First-principles data

Formula  Space group  Functional  Result
Ca5MgS6 (calcium magnesium sulfide)  C2/m  DFT-r2SCAN  electron mass (at 2° from [10−1]) 0.43 m_e; electron mass (across that direction) 0.45 m_e
Sc-Ni-Al compound Sc2NiAl3  P6_3/mmc  DFT-r2SCAN  absorption of a small sphere in water (400 to 700 nm) 15 μm²/μm³; absorption of a small sphere in water (700 to 1350 nm) 5.5 μm²/μm³
AuBi2  P-3m1  r2SCAN+rVV10  absorption of a small sphere in water (400 to 700 nm) 7.7 μm²/μm³; absorption of a small sphere in water (700 to 1350 nm) 1.5 μm²/μm³
Nd2Co(SO4)2(TeO3)2  P-1  r2SCAN+U  electron density of states mass 8.1 m_e; effective density of conduction states at 300 K 5.7e+20 per cm³; distance to the next conduction band of its spin 0.34 eV; distance to the conduction bottom of the other spin 0.41 eV; hole mass 14 m_e; hole density of states mass 7.3 m_e
CoPt(NH3)4(C2O4)2·4H2O  I222  DFT-HSE06  sizes of the largest moments within atomic spheres (Co) 2.62 μB
AgPtIO6  P-31c  DFT-r2SCAN  calculated least direct gap with spin-orbit coupling 1.08 eV
Ra2MnNpO6  Fm-3m  r2SCAN+U  site moments (Mn) 4.14 μB; site moments (Np) 1.37 μB; site moments (O) -0.05 μB
Zn2Pt3O8 (zinc platinum oxide)  C2/m  DFT-r2SCAN  mean Bader basin volume (Zn) 10.3 Å³; mean Bader basin volume (Pt) 12.6 Å³; mean Bader basin volume (O) 11.5 Å³